- carbon in No. 227, shear plane (110), shear direction [001], remaining stresses zero: DFT (PBEsol) (remark: the same calculation in r2SCAN missed its lab check) theoretical strength in shear τ_th (first local maximum of the Cauchy stress) 92.7 GPa
- Cl-covered Si(001)-2×1 with rebonded SB steps, reaction H2(g) + Cl* → H* + HCl(g) (exchange with a surface group; the two bonds swap partners) at a surface Si atom that is rebonded to a step, 4.73 nm² cell: HSE06-D3(BJ)//r2SCAN+rVV10 (remark: not checked against measurements; includes a rearrangement after desorption) desorption energy of the gaseous product -0.04 eV